First-principles data

According to r²SCAN, AlMo2 (I4/mcm) has a cell volume per atom of 15 Å3/atom.
At the rVV10 level, Al3Cu4Ti (I4/mmm) shows a heat of formation of -0.2 eV/atom.
At the evGW0@r2SCAN level, CaZnP (C2/m) (+2% uniaxial strain along [010]) shows a theoretical energy gap of 1.2 eV.
According to GGA-PBEsol, Au2RhRu (I-4m2) (remark: without LO-TO splitting) has an ω_max(Γ) of 202 1/cm.
At the HSE06 level, AlInY4 (P-6m2) shows an electronic DOS in a window of about ±0.2 eV centered on the Fermi energy of 0.986 states/eV per atom, a Voigt–Reuss–Hill shear modulus of 26.08 GPa, a Hill Young's modulus EH of 67.91 GPa, an elastic constant C11 of 89.65 GPa, an elastic constant C12 of 63.06 GPa and an elastic constant C13 of 27.84 GPa.
According to GGA-PBEsol, AgBCo (P4/nmm) (with the lattice vectors of MgCoB) has an electronic DOS in a window of about ±0.2 eV centered on the Fermi energy of 0.480 states/eV per atom, an isotropically averaged Drude plasma energy of 4.734 eV, an in-plane Drude plasma frequency of 4.728 eV, a Drude plasma frequency for light polarized along c of 4.745 eV, a direction-averaged ρλ of 10.60 10⁻¹⁶ Ω m² and a product of resistivity and electron mean free path in the ab plane of 10.76 10⁻¹⁶ Ω m².
According to GGA-PBEsol, Co2NiPt (P4/mmm) has a wavenumber of the lowest-lying optical phonon at the Brillouin zone centre (negative if imaginary) of 139.8 1/cm.
According to GGA-PBEsol, MgPtPdAl (F-43m) has a wavenumber of the lowest-lying optical phonon at the Brillouin zone centre (negative if imaginary) of 113.6 1/cm, a λep of 0.420 and an average distance an electron travels between collisions at room temperature of 17.06 nm.
According to r²SCAN, MoRu2W (Pmmm) has an electronic DOS in a window of about ±0.2 eV centered on the Fermi energy of 0.988 states/eV per atom, a mean Fermi speed of 5.101 10⁵ m/s, a Voigt–Reuss–Hill shear modulus of 129.7 GPa, a Hill Young's modulus EH of 341.6 GPa, a Poisson's ratio (Hill) of 0.317 and a polycrystalline longitudinal elastic wave velocity vl of 5.968 km s⁻¹.
At the r²SCAN level, BeCd2O3 (Imm2) shows an electron effective mass m* of 0.21 m_e.
According to r2SCAN+D3(BJ)-ATM, ScLiO2 (P63/mmc) (remark: without LO-TO splitting) has an ω_max(Γ) of 944 1/cm.
According to CHGNet 0.3.0 (machine-learned potential), wurtzite zinc telluride (P63mc) ([1-100], [11-20] shear strain component = +1.8%) has a total energy per atom referenced to zero strain of 0.197 meV per atom and a τ of 0.128 GPa.